{"compound": "Co5Ni4", "space_group": "I4/mmm, no. 139", "system": "+0.75% shear, axes [001] and [110]", "method": "GGA-PBEsol", "theoretical VBM–CBM gap [eV]": 0.00}